Simulation summary

formula & symmetry & functional & superconducting critical temperature T$_c$ from the isotropic Eliashberg equations [K] \\
\hline
La-In-Al compound La$_4$InAl$_3$ & Amm2 & isotropic Eliashberg theory in PBEsol & 0.0 \\
Th-Ru-Bi compound ThRuBi & F-43m & isotropic Eliashberg theory in PBEsol & 15.7 \\
TlIn3Te2 & P3m1 & isotropic Eliashberg theory in PBEsol & 1.1 \\
TiBeSi (titanium beryllium silicide) & P6$_3$/mmc & isotropic Eliashberg theory in PBEsol & 0.0 \\